PBEsol ΔSCF on r2SCAN+rVV10 geometries predicts that a surface Hf atom (bonded to 6 O, and to N of the adsorbate; 3.1 Å below the adsorbate-free surface's top heavy atom) beside the adsorbed product of the step O-H* + O-Hf(NMe2)3* → (O)2Hf(NMe2)2* + HNMe2 (earlier: Hf(NMe2)4 binds at O-H and loses NMe2 as HNMe2) on a-HfO$_{2}$ with OH coverage of 6.7 nm⁻² (surface concentration Γ = 0.84 nm⁻²) (remark: its lab check passed, but had no case like this; one small patch, and a learned potential made the glass; the product may have lower forms; less sure for a transition metal in a compound) has a ΔE$_{B}$(Hf 4f7/2) relative to the substrate line of 0.11 eV.